DFT results

- MgTiCuPt (F-43m): AM05 (remark: doubtful: it includes the strain energy of another functional's geometry) formation energy from the elements -0.49 eV atom⁻¹
- Cs3RbAu2P2 (Pm): MS-PBEl formation energy from the elements -0.45 eV atom⁻¹
- Ag2HgGeS2Te2 (Fmm2): LAK (remark: doubtful: it includes the strain energy of another functional's geometry) formation energy from the elements -0.19 eV atom⁻¹
- Hf2NbCN2 (I4/mmm): PET-OMAD-S (machine-learned potential) formation energy from the elements -1.53 eV atom⁻¹
- HfSn2S4Se2 (P-3m1): r²SCAN+rVV10 formation energy from the elements -0.96 eV atom⁻¹
- WPd3Cu2 (P4/mmm): MS-PBEl formation energy from the elements -0.09 eV atom⁻¹
- Rb2LiRhBr6 (P-3m1): HSE06 hybrid DFT formation energy from the elements -1.44 eV atom⁻¹
- BaCaGeS4 (P21/m): rev-vdW-DF2 formation energy from the elements -1.55 eV atom⁻¹
- InGaSTe (Pmn2_1): PET-MAD-S 1.6 (machine-learned potential) (remark: doubtful: it relaxed to a cell whose proportions differ from the given one's by over 8%) formation energy from the elements -0.51 eV atom⁻¹
- HfV2S4Se2 (P-3m1): r²SCAN+rVV10 formation energy from the elements -1.25 eV atom⁻¹
- Zr6Sn2O (Fm-3m): HSE06 hybrid DFT formation energy from the elements -0.87 eV atom⁻¹
- Zr3Ti3Zn2Si (P-62m): DFT-LDA formation energy from the elements -0.37 eV atom⁻¹
- Ga2AlP2Sb (P3m1): PET-MAD-S 1.6 (machine-learned potential) formation energy from the elements -0.43 eV atom⁻¹
- Mo2SnN (R3m): PET-OMat-S (machine-learned potential) formation energy from the elements 0.00 eV atom⁻¹
- HfIr2Si2 (I4/mmm): DFT-LDA formation energy from the elements -0.87 eV atom⁻¹
- WGa2 (Cmcm): HSE06 hybrid DFT formation energy from the elements 0.04 eV atom⁻¹
- Al2Si2TeS (P2/m): r²SCAN+rVV10 formation energy from the elements -0.50 eV atom⁻¹
- WMoO4 (R3m): vdW-DF-C09 formation energy from the elements -2.17 eV atom⁻¹
- CaPd2P4 (I4/mmm): r²SCAN-L formation energy from the elements -0.55 eV atom⁻¹
- Te4O9 (R-3): rVV10 formation energy from the elements -1.06 eV atom⁻¹
- Be3CdZn3Se7 (R3m): PET-OMAD-S (machine-learned potential) formation energy from the elements -0.66 eV atom⁻¹
- CaLaRhNi (Amm2): optB88-vdW (remark: doubtful: it includes the strain energy of another functional's geometry) formation energy from the elements -0.45 eV atom⁻¹
- MoAgCu2 (Pmm2): mBEEF formation energy from the elements 0.45 eV atom⁻¹
- Sc3Au (Pm-3n): DFT (PBEsol) formation energy from the elements -0.36 eV atom⁻¹